r2SCAN+rVV10, averaged at 300 K run on rhombohedral InTeI (R3m, #160) finished: mean hole effective mass mh* = 0.95 mₑ